Compound; Symmetry; Case; Method; Remark; Result; measured
rhombohedral BeK₄As₂; No. 166; neutral Be vacancy defect (VBe), 49-atom cell; HSE; doubtful; calculated widest gap near the Fermi level 0.953 eV; -
WZ gallium arsenide; -; Ti atom occupying a Ga lattice site (TiGa), 1 in 24; r2SCAN+D3(BJ); -; "net spin moment of the cell 1 μB; largest spin moment on one atom 0.809 μB"; -
(101) tetragonal In₈Au surface; No. 139; 8.2 Å film; HISS; -; work function 4.03 eV; -
Bi₂SnHg; -; (11-20) slab, about 9 Å thick ({110} on the underlying cubic axes), with Cd for the outermost Hg; HSE; -; calculated band gap 0.00 eV; -
tetragonal SnZrMg; No. 129; -; r²SCAN; -; density of states within about 0.2 eV of the Fermi level 0.436 states/eV per atom; -
(100) monoclinic AuKCl₂ surface; No. 12; 4.1 Å film; GGA-PBEsol; doubtful; distance between the film's outermost nuclei 1.682 Å; -
TaHf₂Si₂; -; (100) slab, about 14 Å thick (on the ordered crystal's own axes); GGA-PBEsol; -; "lattice constant a 3.659 Å; lattice constant b 6.776 Å; mean distance to the nearest neighbour 2.564 Å; height between the outermost atoms 12.28 Å"; -
tetragonal Zr₂Hf₅C₇; No. 139; N atom occupying a C lattice site (NC) (next to 2 Hf and 4 Zr), 14.3% N; HSE; -; density of states within about 0.4 eV of the Fermi level 0.106 states/eV per atom; -
(10-11) trigonal RaSb₂O₆ surface; No. 162; 11.0 Å film; GGA-PBEsol; doubtful: the cell isn't fully relaxed; electron affinity 4.44 eV; -
monoclinic Pb₅S₂SeTe₂; No. 5; Bi atom occupying a S lattice site (BiS) (site 1 of 2), 1 in 6; GGA-PBEsol; -; substitution energy 1.91 eV; -
orthorhombic SnFeAg₂Se₄; No. 31; -; HSE; not the ground state; largest spin moment on one atom 3.459 μB; -
LaCu2Zn4; I4/mmm; -; r²SCAN; -; density of states within about 0.2 eV of the Fermi level 0.279 states/eV per atom; -
orthorhombic CdMgSeTe; No. 24; Al atom occupying a Mg lattice site (AlMg), 10% Al; GGA-PBEsol; -; "calculated widest gap near the Fermi level 1.125 eV; calculated gap between filled and empty levels 0.000 eV"; -
hexagonal Ag₃Pd₂Mg₃; No. 189; neutral Mg vacancy defect (VMg), 24-atom cell; GGA-PBEsol; -; density of states within about 0.4 eV of the Fermi level 0.320 states/eV per atom; -
(110) tetragonal Ru₅GeSi₄ surface; No. 123; 8.3 Å film; N12; -; density of states within about 0.2 eV of the Fermi level 0.420 states/eV per atom; -
trigonal NiMn₂Sr₃O₉; No. 164; -; GGA-PBEsol; -; energy of formation -2.10 eV/atom; -
NaTaO3; R3c; -; DD-RSH-CAM; -; calculated band gap 5.40 eV; NaTaO3 (perovskite, Pnma): band gap 4.0 eV (powder, solid-state synthesis at 850 °C)
AgCdInSe3; Cm; (010) surface, 6.4 Å film; HSE12s; -; ionization energy 6.11 eV; -
tetragonal Zn₄CaSr₅; No. 123; -; GGA-PBEsol; -; lowest optical phonon at the zone centre (negative if imaginary) 31.44 cm⁻¹; -
orthorhombic In₄Cu₂Fe; No. 69; -; PET-OMat-S (machine-learned potential); -; volume 18.6 Å³/atom; -
rhombohedral ReSc₆O₁₂; No. 148; neutral O vacancy defect (VO) (4-fold site), 38-atom cell; GGA-PBEsol; -; calculated gap between filled and empty levels 0.027 eV; -
rhombohedral nickel stannate (NiSnO₃); No. 161; Cu atom occupying a Ni lattice site (CuNi), 1 in 8; mBEEF; -; "net spin moment of the cell 1 μB; largest spin moment on one atom 1.635 μB"; -
A15 V3Pt; Pm-3n; Pb substituting for V, 1 in 24; HSE; doubtful: the cell isn't fully relaxed; substitution energy 2.04 eV; -
orthorhombic Cu₅AgNi₂; No. 25; -; r²SCAN; -; calculated band gap 0.00 eV; -
orthorhombic Cd₂OS; No. 62; Cu atom occupying a Cd lattice site (CuCd) (4-fold site), 1 in 16; r2SCAN+D4; -; "net spin moment of the cell 1 μB; largest spin moment on one atom 0.510 μB"; -
(110) tetragonal Ni₅Cr surface; No. 123; 8.6 Å film; GGA-PBEsol; doubtful; "density of states within about 0.2 eV of the Fermi level 1.576 states/eV per atom; spin polarisation near the Fermi level -46.91 %; largest spin moment on one atom 2.214 μB"; -
HfSnS2Se2; P-3m1; Sb substituting for Sn, 1 in 4; HSE06+D3(BJ); doubtful: it includes the strain energy of another functional's geometry; substitution energy 1.36 eV; -
tetragonal ZnScMg₂; No. 139; -; HSE; -; density of states within about 0.4 eV of the Fermi level 0.407 states/eV per atom; -
L10 NiMn; P4/mmm; -; DFT-LDA; -; net moment 2.08 μB/atom; -
trigonal Nb₂Ba₃LiO₉; No. 164; neutral Li on the Ba site (LiBa) (site 1 of 2), 45-atom cell, from the pure elements; r²SCAN; -; defect formation energy 5.51 eV; -
(110) orthorhombic AuPdMg₃ surface; No. 63; 9.0 Å film; r²SCAN; doubtful; density of states within about 0.2 eV of the Fermi level 0.396 states/eV per atom; -
(100) tetragonal Zn₃Mg₂S₄Se surface; No. 119; 7.8 Å film; r²SCAN; -; calculated smallest direct gap 2.976 eV; -